Co2PdO4 (P-3m1), (0001) surface
functional: RPBE
adsorption energy of Cl by RPBE: 1.55 eV